Relaxed structures from a DFT study of interstitial C near the interface of amorphous SiO2 on amorphous InGaZnO4

They can include metastable forms and reference structures, such as a clean host or a free molecule. Learned potentials proposed many of the starting structures, and made any amorphous part.

A periodic cell (CGa20In20O150Si35Zn20, charge +1, net moment 1 μB), relaxed in HSE06:
246
Lattice="11 0 0 0 11 0 0 0 26.3236" pbc="T T T"
O 7.625 9.992 0.145
Si 9.304 10.049 0.094
O 6.791 1.943 0.324
O 1.554 7.825 0.31
O 9.787 0.494 0.487
O 4.712 3.747 0.504
Zn 8.861 2.114 0.598
Ga 6.313 0.228 0.698
O 2.163 2.612 0.742
O 2.232 10.654 0.674
In 5.366 5.847 0.841
O 6.676 7.45 1.085
O 9.91 8.916 1.141
C 0.861 5.013 1.426
O 10.677 4.546 1.526
Ga 0.711 8.561 1.935
Zn 3.354 3.664 1.991
In 8.591 7.455 1.964
In 1.79 0.977 2.14
O 8.719 2.996 2.314
O 1.611 4.914 2.444
O 6.176 10.902 2.474
O 4.417 5.359 2.631
Ga 10.31 3.43 3.019
O 10.588 7.247 3.033
O 2.23 8.146 2.973
Zn 5.012 9.423 3.111
O 0.668 10.208 3.056
O 5.806 2.794 3.236
O 3.5 10.675 3.225
O 0.323 1.959 3.292
O 3.044 2.329 3.441
Zn 7.608 2.287 3.631
Zn 3.504 6.843 3.614
O 8.056 8.499 3.71
Ga 5.594 4.515 3.826
In 4.865 1.103 3.981
O 7.084 5.56 3.968
Zn 7.413 10.277 3.993
Ga 2.188 9.688 4.063
Zn 0.641 5.868 4.179
O 5.031 7.917 4.245
O 8.516 0.758 4.46
O 10.267 4.435 4.582
In 10.648 0.548 4.688
In 9.837 8.138 4.818
Zn 6.776 7.324 4.939
O 2.384 6.073 4.999
O 5.794 10.529 5.051
Ga 2.537 2.15 5.236
O 1.743 0.499 5.369
O 4.771 4.546 5.473
In 8.332 4.888 5.522
O 7.267 3.072 5.617
O 2.673 8.969 5.689
O 10.642 9.744 5.722
O 4.271 1.848 5.925
O 8.561 6.915 5.926
Zn 4.823 9.102 6.037
O 0.171 6.951 6.055
O 1.875 3.533 6.277
Ga 3.173 4.949 6.32
O 10.206 1.799 6.383
In 8.086 1.316 6.545
Zn 10.889 3.613 6.455
Ga 1.899 7.476 6.499
Ga 5.61 3.422 6.747
O 6.18 7.881 6.98
In 1.971 10.43 7.236
O 9.46 4.743 7.338
O 8.182 10.392 7.263
O 3.023 6.359 7.471
Ga 9.998 6.604 7.516
O 6.139 1.723 7.64
O 6.617 4.835 7.635
Zn 10.045 9.759 7.6
O 4.193 10.086 7.646
Ga 4.479 0.896 7.668
O 4.008 3.846 7.917
Ga 7.495 8.809 7.884
O 2.705 1.237 8.117
O 1.542 8.561 8.123
O 9.195 8.092 8.285
Zn 5.672 6.565 8.407
Zn 10.414 1.615 8.47
O 8.519 2.203 8.503
Ga 2.4 2.985 8.479
O 0.303 10.912 8.48
Ga 7.939 3.993 8.665
O 0.563 3.243 8.755
O 0.366 6.131 8.758
In 2.279 6.96 9.4
Ga 6.699 1.462 9.481
O 4.339 7.616 9.524
O 6.842 9.182 9.579
O 4.947 0.702 9.723
Ga 10.772 4.675 9.667
In 4.729 9.592 9.78
O 6.59 3.289 9.936
Zn 4.795 4.064 9.869
O 8.94 4.875 9.953
Zn 0.894 9.642 10.036
O 3.092 2.985 10.266
O 6.298 6.125 10.416
O 3.492 5.53 10.571
O 2.824 10.106 10.79
O 7.628 0.716 10.854
In 8.329 9.69 10.932
O 10.281 10.366 10.889
In 3.131 1.103 11.067
O 1.367 7.977 11.076
Ga 7.929 5.837 11.233
O 0.528 4.967 11.323
Ga 4.779 6.719 11.317
O 9.766 2.484 11.454
Zn 2.355 4.271 11.536
O 8.968 7.278 11.679
Ga 10.585 0.887 11.922
In 7.747 2.626 11.865
O 1.28 1.589 12.033
O 4.768 8.492 12.046
O 5.716 2.497 12.352
In 0.129 6.906 12.358
Zn 10.56 3.835 12.618
O 7.597 4.62 12.575
In 2.707 8.908 12.753
O 7.586 9.49 12.848
O 3.614 1.142 13.114
O 4.587 5.718 13.065
O 2.21 6.862 13.375
O 9.933 0.031 13.476
O 2.478 4.181 13.466
Ga 5.771 9.195 13.529
Si 5.135 1.546 13.558
O 10.242 5.495 13.647
Zn 8.518 7.895 13.551
O 5.944 0.14 13.666
O 10.411 8.373 13.719
O 1.375 10.111 13.767
Zn 7.917 0.182 13.875
In 5.976 4.24 13.911
Si 3.143 5.633 13.895
In 1.925 2.092 14.037
O 8.249 2.098 14.036
O 10.875 2.695 14.149
Si 10.851 9.857 14.186
O 6.665 7.759 14.409
O 4.109 9.219 14.511
O 5.155 2.554 14.789
Si 9.496 2.556 14.996
Si 9.782 5.462 15.197
O 8.675 6.648 15.412
O 6.38 5.314 15.54
O 3.462 5.662 15.476
O 9.126 4.033 15.557
Si 7.031 6.74 15.632
O 10.395 10.007 15.75
O 2.116 2.029 16.003
O 0.069 5.721 16.117
Si 4.097 9.708 16.073
O 9.777 1.55 16.221
O 5.416 10.62 16.262
O 7.926 10.815 16.432
O 2.788 10.534 16.485
Si 9.537 0.018 16.669
Si 3.629 5.152 17.012
Si 2.503 1.001 17.148
O 4.404 3.76 17.073
O 6.701 7.421 17.052
O 4.274 8.482 17.091
Si 6.539 0.22 17.23
O 6.332 1.813 17.404
O 2.128 5.026 17.619
Si 0.614 5.579 17.617
Si 4.978 2.55 17.944
Si 5.309 7.525 17.874
O 3.817 1.429 18.01
O 4.502 6.138 17.959
O 1.313 0.87 18.227
O 0.581 7.071 18.25
O 9.925 10.795 18.208
O 10.646 4.611 18.48
O 6.517 10.549 18.697
Si 10.955 0.732 19.05
O 10.174 2.127 19.238
O 5.774 8.108 19.32
O 5.353 3.118 19.422
O 2.612 8.19 19.561
Si 10.383 3.632 19.733
Si 1.166 7.471 19.684
Si 5.91 9.64 19.876
O 4.387 10.011 20.3
O 3.121 4.1 20.396
O 0.278 0.106 20.492
O 1.357 6.127 20.547
O 0.184 8.483 20.47
O 9.101 4.113 20.608
O 0.647 3.628 20.734
Si 4.691 3.887 20.658
Si 3.356 8.89 20.822
O 5.295 5.378 20.887
Si 1.792 4.681 21.069
O 6.776 9.829 21.215
Si 0.638 9.787 21.329
O 4.069 7.706 21.69
O 2.214 9.642 21.681
O 4.875 3.027 22.017
Si 5.071 6.49 22.031
Si 8.757 3.993 22.176
O 7.458 3.082 22.396
O 6.518 7.061 22.388
O 1.994 4.854 22.667
O 10.877 9.847 22.733
Si 6.793 10.407 22.741
O 6.088 0.861 22.84
O 8.515 5.45 22.846
O 8.95 8.072 22.822
Si 6.073 2.459 22.933
O 10.013 3.367 22.988
O 8.372 10.642 23.078
Si 7.903 6.905 23.165
O 4.446 5.708 23.347
Si 9.468 9.506 23.391
O 6.136 9.397 23.788
Si 2.992 5.227 23.85
O 5.811 2.954 24.457
Si 10.474 3.595 24.512
O 2.398 6.563 24.666
O 0.746 2.66 24.835
O 10.666 5.217 24.842
O 7.634 6.939 24.785
O 2.948 3.973 24.875
O 2.976 9.341 24.918
O 3.023 1.19 25.013
O 9.709 9.433 24.982
Si 2.253 2.578 25.442
O 9.191 3.339 25.482
Si 2.837 7.889 25.615
In 6.263 8.51 25.575
Si 3.256 10.738 25.774
In 8.745 5.432 25.853
Si 6.027 3.249 26.022
Zn 0.997 5.962 26.02
O 4.337 7.441 26.139
O 4.842 10.536 26.197
O 6.885 4.633 26.281

A periodic cell (CGa20In20O150Si35Zn20), relaxed in HSE06:
246
Lattice="11 0 0 0 11 0 0 0 26.3236" pbc="T T T"
O 7.629 10.068 0.1
Si 9.31 10.115 0.139
O 6.758 2.031 0.337
O 1.483 7.882 0.257
O 9.777 0.573 0.535
O 4.627 3.771 0.501
Zn 8.832 2.184 0.614
Ga 6.335 0.3 0.699
O 2.098 2.635 0.748
O 2.262 10.676 0.696
In 5.277 5.963 0.856
O 9.905 9.008 1.208
O 6.244 7.831 1.304
C 0.929 4.992 1.438
O 10.765 4.483 1.531
In 8.589 7.412 1.882
Ga 0.734 8.539 1.946
Zn 3.378 3.613 2.012
In 1.711 0.998 2.102
O 8.705 3.068 2.337
O 1.689 4.899 2.452
O 6.286 10.876 2.462
Zn 5.22 9.101 2.63
O 4.463 5.346 2.666
O 2.346 8.066 2.867
Ga 10.318 3.427 3.031
O 10.707 7.253 3.039
O 0.803 10.179 3.063
O 5.814 2.715 3.239
O 3.786 10.431 3.212
O 0.309 1.946 3.307
O 3.071 2.187 3.379
Zn 7.631 2.222 3.608
Zn 3.62 6.848 3.685
O 8.104 8.421 3.668
Ga 5.633 4.44 3.816
Zn 7.48 10.208 3.938
In 4.957 0.947 3.974
O 7.094 5.509 4.003
Ga 2.368 9.585 3.957
Zn 0.722 5.866 4.146
O 5.128 8.001 4.276
O 8.597 0.71 4.387
O 10.323 4.437 4.585
In 10.703 0.502 4.703
In 9.885 8.084 4.787
Zn 6.827 7.276 4.938
O 2.448 6.061 5.008
Ga 2.588 2.113 5.188
O 6.122 10.704 5.263
O 1.777 0.485 5.359
O 4.782 4.485 5.459
In 8.376 4.833 5.507
O 7.293 3.025 5.606
O 2.677 8.941 5.653
O 10.589 9.712 5.733
O 4.296 1.787 5.884
O 8.617 6.864 5.92
Zn 4.983 9.181 5.945
O 0.222 6.923 6.057
O 1.903 3.49 6.234
Ga 3.197 4.903 6.326
O 10.173 1.76 6.365
Zn 10.913 3.552 6.422
In 8.004 1.175 6.454
Ga 1.954 7.447 6.486
Ga 5.645 3.389 6.724
O 6.235 7.86 6.986
In 2.007 10.394 7.188
O 9.486 4.692 7.338
O 3.063 6.32 7.478
Ga 10.029 6.561 7.488
O 8.224 10.402 7.462
Ga 4.506 0.867 7.623
O 6.139 1.718 7.633
O 6.625 4.802 7.635
Zn 10.083 9.708 7.623
O 4.246 10.053 7.584
O 4.014 3.799 7.905
Ga 7.538 8.761 7.914
O 2.746 1.183 8.13
O 1.593 8.536 8.119
O 9.235 8.036 8.296
Zn 10.388 1.559 8.399
Zn 5.676 6.546 8.383
O 8.5 2.149 8.477
Ga 2.414 2.929 8.471
O 0.351 10.886 8.457
Ga 7.964 3.948 8.635
O 0.577 3.189 8.736
O 0.39 6.087 8.75
Ga 6.764 1.421 9.443
In 2.291 6.923 9.392
O 4.35 7.59 9.528
Ga 10.787 4.625 9.643
O 6.854 9.087 9.61
O 4.998 0.654 9.713
In 4.75 9.565 9.731
Zn 4.819 4.033 9.842
O 6.613 3.249 9.934
O 8.954 4.83 9.943
Zn 0.933 9.623 10.002
O 3.113 2.954 10.261
O 6.299 6.08 10.412
O 3.505 5.501 10.568
O 2.851 10.076 10.783
O 7.648 0.684 10.864
In 8.349 9.659 10.913
O 10.303 10.33 10.865
In 3.172 1.07 11.047
O 1.377 7.956 11.068
Ga 7.939 5.804 11.209
O 0.538 4.934 11.309
Ga 4.787 6.694 11.31
O 9.776 2.462 11.444
Zn 2.368 4.241 11.525
O 8.977 7.241 11.673
In 7.749 2.619 11.828
Ga 10.599 0.861 11.882
O 1.299 1.547 12.015
O 4.763 8.449 12.071
In 0.13 6.882 12.336
O 5.727 2.484 12.361
Zn 10.565 3.815 12.604
O 7.61 4.603 12.572
In 2.707 8.884 12.742
O 7.584 9.455 12.827
O 3.627 1.123 13.108
O 4.589 5.689 13.072
O 9.944 0.011 13.444
O 2.208 6.838 13.367
O 2.48 4.156 13.461
Zn 8.513 7.867 13.539
Ga 5.765 9.177 13.531
Si 5.144 1.527 13.561
O 10.249 5.475 13.639
O 5.952 0.118 13.659
O 10.406 8.349 13.706
Zn 7.927 0.17 13.779
O 1.376 10.078 13.783
In 5.986 4.218 13.905
Si 3.14 5.61 13.891
In 1.927 2.062 14.014
O 8.252 2.075 14.011
O 10.88 2.677 14.138
Si 10.843 9.834 14.174
O 6.666 7.761 14.431
O 4.102 9.228 14.524
O 5.166 2.532 14.796
Si 9.494 2.533 14.972
Si 9.776 5.438 15.183
O 8.671 6.624 15.405
O 9.114 4.01 15.533
O 6.37 5.304 15.535
O 3.439 5.657 15.478
Si 7.027 6.725 15.64
O 10.351 9.989 15.731
O 2.125 2.018 15.983
O 0.055 5.691 16.115
Si 4.088 9.723 16.082
O 9.769 1.534 16.203
O 5.387 10.665 16.269
O 2.77 10.528 16.523
O 7.9 10.818 16.472
Si 9.513 0.009 16.662
Si 3.607 5.163 17.017
O 4.383 3.771 17.081
O 6.705 7.392 17.071
O 4.296 8.5 17.098
Si 6.514 0.241 17.247
Si 2.487 1.012 17.153
O 6.314 1.835 17.436
O 2.107 5.039 17.632
Si 0.585 5.571 17.621
Si 5.311 7.529 17.886
O 3.793 1.446 18.027
Si 4.954 2.568 17.965
O 4.481 6.153 17.961
O 1.282 0.929 18.223
O 0.531 7.072 18.236
O 9.925 10.799 18.197
O 10.616 4.608 18.489
O 6.468 10.564 18.711
Si 10.924 0.761 19.045
O 10.111 2.139 19.253
O 5.767 8.118 19.334
O 5.316 3.15 19.44
O 2.554 8.192 19.554
Si 1.104 7.479 19.675
Si 10.339 3.643 19.755
Si 5.871 9.653 19.893
O 4.337 10.004 20.296
O 3.094 4.162 20.396
O 0.122 8.499 20.448
O 0.253 0.124 20.481
O 1.276 6.133 20.539
O 9.086 4.165 20.645
O 0.626 3.612 20.727
Si 4.659 3.928 20.675
Si 3.297 8.891 20.816
O 5.285 5.409 20.91
Si 1.743 4.696 21.066
O 6.73 9.88 21.231
Si 0.577 9.796 21.318
O 4.002 7.708 21.682
O 2.153 9.641 21.673
O 4.82 3.064 22.032
Si 5.02 6.515 22.057
Si 8.698 4.077 22.213
O 7.404 3.146 22.384
O 6.436 7.124 22.453
O 1.922 4.862 22.66
O 10.805 9.862 22.711
O 6.058 0.924 22.849
Si 6.744 10.46 22.761
O 8.417 5.524 22.871
O 8.872 8.11 22.935
Si 6.032 2.521 22.95
O 9.94 3.465 23.051
O 8.319 10.676 23.125
O 4.366 5.721 23.344
Si 7.803 6.956 23.276
Si 9.424 9.548 23.445
Si 2.904 5.273 23.846
O 6.043 9.47 23.79
O 5.778 3.024 24.47
Si 10.378 3.723 24.582
O 2.281 6.631 24.591
O 0.644 2.756 24.884
O 2.861 4.034 24.888
O 10.583 5.329 24.909
O 7.496 7.012 24.882
O 2.939 9.414 24.898
O 2.94 1.246 25.008
O 9.756 9.533 25.019
Si 2.166 2.636 25.452
Si 2.751 7.94 25.547
O 9.101 3.477 25.559
In 6.149 8.616 25.599
Si 3.237 10.801 25.765
Si 5.967 3.333 26.041
O 4.235 7.44 26.026
In 8.713 5.562 26.137
Zn 0.959 6.001 26.053
O 4.834 10.62 26.188
O 6.771 4.746 26.312

A periodic cell (CGa20In20O150Si35Zn20), relaxed in HSE06:
246
Lattice="11 0 0 0 11 0 0 0 26.3236" pbc="T T T"
O 7.63 10.046 0.086
Si 9.312 10.084 0.121
O 1.47 7.892 0.244
O 6.804 2.035 0.343
O 9.776 0.55 0.481
O 4.62 3.714 0.525
Zn 8.893 2.189 0.6
Ga 6.351 0.303 0.68
O 2.276 10.692 0.706
O 2.025 2.662 0.753
O 0.147 5.127 0.816
In 5.256 5.953 0.86
O 9.908 8.989 1.202
O 6.24 7.82 1.296
C 0.625 4.699 1.887
In 8.567 7.41 1.893
Zn 3.32 3.663 1.998
Ga 0.741 8.531 1.98
In 1.76 0.998 2.132
O 8.864 3.172 2.28
O 1.766 5.058 2.317
O 6.29 10.864 2.439
Zn 5.213 9.123 2.634
O 4.474 5.347 2.675
O 2.385 8.097 2.852
Ga 10.496 3.494 2.985
O 10.716 7.259 3.067
O 0.807 10.167 3.074
O 5.912 2.728 3.231
O 3.79 10.482 3.225
O 0.347 1.924 3.331
O 3.109 2.231 3.378
Zn 7.757 2.315 3.548
Zn 3.629 6.858 3.684
O 8.109 8.44 3.669
Ga 5.66 4.444 3.812
Zn 7.51 10.243 3.907
In 5.011 0.984 3.963
O 7.118 5.527 3.994
Ga 2.384 9.606 3.969
Zn 0.722 5.899 4.21
O 8.619 0.755 4.345
O 5.137 8.021 4.271
O 10.37 4.428 4.628
In 10.717 0.516 4.713
In 9.886 8.112 4.797
Zn 6.835 7.285 4.942
O 2.467 6.07 5.015
Ga 2.614 2.116 5.184
O 6.165 10.729 5.252
O 1.801 0.487 5.359
O 4.805 4.494 5.454
In 8.424 4.846 5.487
O 7.326 3.056 5.608
O 2.689 8.948 5.657
O 10.587 9.734 5.745
O 4.321 1.793 5.873
O 8.633 6.876 5.919
Zn 5.014 9.208 5.935
O 0.239 6.951 6.069
O 1.928 3.488 6.242
Ga 3.22 4.906 6.327
In 8.006 1.187 6.426
O 10.177 1.758 6.377
Zn 10.929 3.548 6.438
Ga 1.976 7.46 6.502
Ga 5.678 3.413 6.726
O 6.251 7.874 6.976
In 2.027 10.406 7.191
O 9.494 4.71 7.352
O 3.075 6.32 7.484
Ga 10.041 6.575 7.497
O 8.228 10.425 7.464
Ga 4.529 0.884 7.618
O 6.16 1.738 7.623
Zn 10.089 9.737 7.635
O 4.272 10.068 7.572
O 6.631 4.823 7.655
O 4.035 3.806 7.901
Ga 7.55 8.778 7.907
O 2.768 1.192 8.126
O 1.623 8.55 8.132
O 9.247 8.056 8.294
Zn 10.392 1.566 8.406
Zn 5.695 6.558 8.386
O 8.511 2.161 8.481
Ga 2.428 2.939 8.458
O 0.372 10.9 8.461
Ga 7.983 3.964 8.635
O 0.59 3.201 8.725
O 0.402 6.106 8.759
Ga 6.795 1.429 9.432
In 2.311 6.927 9.4
O 4.37 7.597 9.526
Ga 10.802 4.635 9.641
O 6.866 9.088 9.605
O 5.022 0.664 9.701
In 4.765 9.574 9.719
Zn 4.836 4.037 9.835
O 6.63 3.255 9.935
O 8.97 4.832 9.954
Zn 0.954 9.626 10
O 3.126 2.96 10.252
O 6.318 6.09 10.42
O 3.524 5.505 10.569
O 2.872 10.082 10.777
O 7.665 0.683 10.862
In 8.363 9.655 10.907
O 10.318 10.325 10.857
In 3.191 1.076 11.038
O 1.397 7.961 11.076
Ga 7.955 5.808 11.217
O 0.556 4.936 11.307
Ga 4.805 6.697 11.314
O 9.791 2.461 11.439
Zn 2.386 4.243 11.522
O 8.994 7.246 11.674
In 7.763 2.624 11.821
Ga 10.613 0.858 11.873
O 1.313 1.543 12.008
O 4.773 8.448 12.075
In 0.145 6.881 12.337
O 5.742 2.483 12.363
Zn 10.583 3.811 12.599
O 7.623 4.605 12.577
In 2.72 8.884 12.742
O 7.593 9.452 12.819
O 3.641 1.123 13.102
O 4.601 5.686 13.075
O 9.957 0.008 13.435
O 2.219 6.834 13.372
O 2.491 4.152 13.458
Zn 8.527 7.869 13.54
Ga 5.778 9.175 13.531
Si 5.157 1.526 13.561
O 10.258 5.471 13.634
O 5.963 0.115 13.661
O 10.42 8.347 13.707
Zn 7.939 0.172 13.753
O 1.388 10.079 13.784
In 5.998 4.215 13.905
Si 3.151 5.604 13.892
In 1.937 2.055 14.008
O 8.263 2.072 14.004
O 10.891 2.672 14.136
Si 10.853 9.833 14.171
O 6.684 7.766 14.438
O 4.115 9.223 14.523
O 5.177 2.53 14.798
Si 9.503 2.527 14.967
Si 9.785 5.431 15.177
O 8.683 6.618 15.407
O 9.122 4.004 15.528
O 6.377 5.305 15.535
O 3.447 5.644 15.48
Si 7.04 6.724 15.642
O 10.35 9.987 15.725
O 2.129 2.004 15.979
O 0.067 5.678 16.108
Si 4.097 9.716 16.081
O 9.771 1.528 16.2
O 5.389 10.666 16.273
O 2.773 10.512 16.518
O 7.9 10.814 16.487
Si 9.513 0.003 16.66
Si 3.613 5.154 17.02
Si 2.491 0.995 17.147
O 4.386 3.761 17.095
O 6.716 7.385 17.077
O 4.307 8.492 17.095
Si 6.513 0.236 17.258
O 6.315 1.829 17.458
O 2.112 5.036 17.636
Si 0.589 5.562 17.616
Si 5.318 7.519 17.886
O 3.793 1.428 18.024
Si 4.949 2.555 17.98
O 4.488 6.145 17.962
O 1.29 0.907 18.221
O 0.521 7.062 18.231
O 9.931 10.786 18.194
O 10.62 4.6 18.484
O 6.458 10.553 18.719
Si 10.93 0.747 19.039
O 10.127 2.13 19.236
O 5.762 8.105 19.339
O 5.284 3.124 19.467
O 2.533 8.198 19.542
Si 10.323 3.635 19.744
Si 1.088 7.479 19.669
Si 5.861 9.64 19.899
O 4.326 9.99 20.305
O 3.053 4.148 20.402
O 0.101 8.498 20.436
O 0.248 0.123 20.483
O 1.266 6.143 20.549
O 9.031 4.123 20.594
Si 4.615 3.902 20.695
O 0.578 3.635 20.758
Si 3.277 8.882 20.813
O 5.253 5.378 20.931
Si 1.715 4.703 21.082
O 6.719 9.865 21.238
Si 0.559 9.789 21.314
O 3.965 7.686 21.672
O 2.132 9.627 21.676
O 4.745 3.036 22.058
Si 4.995 6.506 22.057
Si 8.622 4.036 22.156
O 7.324 3.112 22.328
O 6.405 7.142 22.43
O 1.912 4.871 22.675
O 10.775 9.848 22.702
O 8.329 5.491 22.781
Si 6.712 10.436 22.771
O 6.016 0.894 22.855
O 8.859 8.075 22.91
Si 5.977 2.49 22.951
O 9.838 3.397 23.013
Si 7.776 6.927 23.237
O 8.286 10.641 23.155
O 4.359 5.73 23.364
Si 9.399 9.511 23.436
O 6.002 9.446 23.795
Si 2.891 5.297 23.861
O 5.768 2.989 24.48
Si 10.335 3.768 24.501
O 2.269 6.697 24.543
O 10.422 5.412 24.644
O 0.634 2.853 24.826
O 7.478 6.98 24.848
O 2.853 4.088 24.931
O 2.943 9.44 24.913
O 2.9 1.288 25.019
O 9.747 9.457 25.011
Si 2.128 2.688 25.459
Si 2.766 7.962 25.548
O 9.136 3.521 25.576
In 6.161 8.591 25.594
Zn 0.619 6.375 25.705
Si 3.237 10.842 25.766
O 4.23 7.434 26.026
Si 5.956 3.307 26.052
In 8.667 5.554 26.14
O 4.835 10.675 26.169
O 6.735 4.739 26.302

A periodic cell (Ga20In20O150Si35Zn20), relaxed in r2SCAN:
245
Lattice="11 0 0 0 11 0 0 0 26.3236" pbc="T T T"
O 6.746 4.692 0.012
Zn 0.711 5.875 0.077
O 7.577 10.02 0.077
Si 9.264 10.083 0.136
O 6.696 1.989 0.362
O 1.455 7.617 0.403
O 9.693 0.548 0.545
O 4.579 3.781 0.549
Zn 8.779 2.151 0.625
Ga 6.272 0.244 0.665
O 2.126 10.486 0.744
O 2.148 2.497 0.761
In 5.275 5.922 0.917
O 9.894 8.994 1.203
O 6.26 7.796 1.333
O 0.461 4.659 1.617
In 8.6 7.389 1.922
Zn 3.214 3.709 1.999
Ga 0.751 8.589 1.971
In 1.898 0.927 2.188
O 8.876 3.272 2.214
O 1.673 4.958 2.436
O 6.253 10.855 2.441
Zn 5.202 9.138 2.621
O 4.418 5.372 2.722
Ga 10.543 3.532 2.865
O 2.385 8.134 2.899
O 10.719 7.298 3.033
O 0.778 10.188 3.132
O 0.413 1.991 3.243
O 5.955 2.769 3.19
O 3.72 10.574 3.184
O 3.173 2.284 3.412
Zn 7.799 2.391 3.524
Zn 3.667 6.919 3.715
O 8.121 8.467 3.674
Ga 5.657 4.469 3.802
O 7.114 5.584 3.937
Zn 7.535 10.269 3.869
In 5.035 1.035 3.961
Zn 0.822 5.939 4.033
Ga 2.378 9.638 4.013
O 8.636 0.802 4.271
O 5.15 8.098 4.28
O 10.423 4.488 4.479
In 10.736 0.576 4.658
In 9.93 8.154 4.795
Zn 6.853 7.33 4.943
O 2.491 6.114 5.018
Ga 2.648 2.162 5.201
O 6.215 10.78 5.246
O 1.819 0.532 5.349
In 8.467 4.882 5.406
O 4.831 4.528 5.453
O 7.353 3.094 5.568
O 2.72 8.986 5.684
O 10.562 9.81 5.756
O 4.351 1.826 5.899
O 8.646 6.904 5.902
Zn 5.047 9.261 5.954
O 0.255 6.99 6.058
O 10.192 1.828 6.314
O 1.945 3.53 6.258
Zn 10.957 3.613 6.34
Ga 3.247 4.95 6.327
In 8.011 1.196 6.381
Ga 1.986 7.486 6.5
Ga 5.701 3.441 6.721
O 6.256 7.893 6.949
In 2.052 10.451 7.2
O 9.536 4.724 7.282
O 3.122 6.371 7.481
Ga 10.059 6.6 7.477
O 8.209 10.468 7.509
O 6.205 1.771 7.611
O 6.656 4.861 7.635
O 4.3 10.1 7.577
Ga 4.567 0.918 7.663
Zn 10.087 9.789 7.651
O 4.069 3.858 7.904
Ga 7.558 8.785 7.9
O 1.622 8.586 8.142
O 2.798 1.233 8.166
Zn 10.433 1.63 8.346
O 9.267 8.086 8.286
Zn 5.662 6.564 8.35
O 0.386 10.961 8.436
O 8.557 2.186 8.453
Ga 2.458 2.996 8.462
Ga 8.01 3.988 8.6
O 0.62 3.225 8.744
O 0.418 6.124 8.742
Ga 6.88 1.42 9.409
In 2.316 6.951 9.401
O 4.387 7.61 9.512
Ga 10.816 4.656 9.638
O 6.88 9.041 9.609
O 5.078 0.685 9.688
In 4.801 9.587 9.748
O 6.676 3.257 9.915
Zn 4.895 4.089 9.855
O 8.979 4.899 9.906
Zn 0.975 9.646 9.96
O 3.182 3.013 10.252
O 6.276 6.034 10.414
O 3.495 5.539 10.58
O 2.878 10.105 10.746
O 10.345 10.325 10.815
O 7.711 0.664 10.87
In 8.407 9.585 10.899
In 3.192 1.107 10.987
O 1.4 8 11.072
Ga 7.941 5.827 11.193
O 0.558 4.965 11.308
Ga 4.79 6.714 11.317
O 9.789 2.518 11.392
Zn 2.385 4.248 11.525
O 8.967 7.29 11.643
Ga 10.596 0.893 11.787
In 7.754 2.65 11.804
O 1.298 1.589 11.944
O 4.777 8.482 12.048
O 5.719 2.504 12.341
In 0.155 6.902 12.33
Zn 10.579 3.838 12.592
O 7.63 4.638 12.574
In 2.707 8.929 12.727
O 7.587 9.449 12.814
O 3.619 1.109 13.071
O 4.583 5.713 13.079
O 9.938 0.055 13.365
O 2.198 6.863 13.375
Si 5.129 1.535 13.539
O 2.465 4.165 13.457
Zn 8.514 7.873 13.548
Ga 5.764 9.194 13.527
O 5.948 0.127 13.635
Zn 7.925 0.2 13.646
O 10.24 5.501 13.625
O 10.409 8.389 13.665
O 1.371 10.157 13.761
In 5.982 4.221 13.894
Si 3.125 5.621 13.891
In 1.901 2.026 13.975
O 8.222 2.091 13.978
O 10.86 2.687 14.123
Si 10.828 9.886 14.121
O 6.641 7.765 14.418
O 4.08 9.232 14.508
O 5.14 2.531 14.786
Si 9.464 2.544 14.947
Si 9.755 5.449 15.168
O 8.653 6.646 15.394
O 9.074 4.023 15.5
O 6.354 5.304 15.541
O 3.412 5.664 15.484
Si 7 6.735 15.633
O 10.313 10.024 15.671
O 2.116 2.036 15.953
O 0.029 5.671 16.118
Si 4.051 9.723 16.073
O 9.715 1.549 16.19
O 5.354 10.661 16.259
O 2.728 10.531 16.505
O 7.867 10.791 16.498
Si 9.476 0.013 16.637
Si 3.577 5.146 17.016
Si 2.46 1.024 17.129
O 4.375 3.764 17.067
O 6.662 7.403 17.064
O 4.245 8.497 17.096
Si 6.479 0.225 17.252
O 6.297 1.825 17.432
O 2.078 4.989 17.636
Si 0.554 5.525 17.627
Si 5.264 7.523 17.883
O 3.769 1.439 18.012
Si 4.936 2.559 17.956
O 4.442 6.141 17.969
O 1.248 0.973 18.198
O 9.926 10.769 18.161
O 0.504 7.02 18.259
O 10.575 4.56 18.49
O 6.394 10.557 18.725
Si 10.9 0.74 19.024
O 10.043 2.092 19.263
O 5.716 8.098 19.34
O 5.291 3.138 19.439
O 2.525 8.122 19.596
Si 1.065 7.421 19.705
Si 10.299 3.595 19.761
Si 5.813 9.632 19.907
O 4.278 9.968 20.332
O 0.257 0.084 20.447
O 3.063 4.14 20.41
O 0.076 8.455 20.457
O 1.212 6.079 20.587
O 0.602 3.538 20.713
Si 4.632 3.906 20.68
O 9.063 4.126 20.681
O 5.257 5.387 20.931
Si 3.255 8.839 20.86
Si 1.699 4.634 21.089
Si 0.533 9.763 21.314
O 6.676 9.842 21.251
O 3.964 7.668 21.742
O 2.099 9.585 21.71
O 4.802 3.037 22.037
Si 4.964 6.454 22.111
Si 8.69 4.031 22.256
O 7.392 3.102 22.453
O 6.384 7.052 22.531
O 1.855 4.755 22.69
O 10.726 9.866 22.686
Si 6.67 10.418 22.786
O 5.995 0.889 22.876
O 8.418 5.48 22.93
O 8.821 8.077 22.946
Si 5.993 2.489 22.98
O 9.953 3.427 23.076
O 8.241 10.638 23.171
Si 7.776 6.908 23.312
O 4.293 5.628 23.371
Si 9.37 9.521 23.451
O 5.947 9.427 23.808
Si 2.845 5.117 23.892
O 5.708 2.984 24.502
Si 10.373 3.622 24.623
O 2.224 6.409 24.72
O 0.588 2.6 24.947
O 2.854 3.81 24.852
O 7.488 6.972 24.926
O 2.841 1.032 25.03
O 10.646 5.207 25.012
O 2.813 9.204 24.973
O 9.736 9.501 25.021
Si 2.13 2.461 25.467
O 9.051 3.423 25.556
Si 2.689 7.717 25.619
In 6.091 8.552 25.615
Si 3.124 10.603 25.814
Si 5.899 3.301 26.073
O 4.213 7.334 26.075
In 8.664 5.509 26.16
O 4.738 10.474 26.253
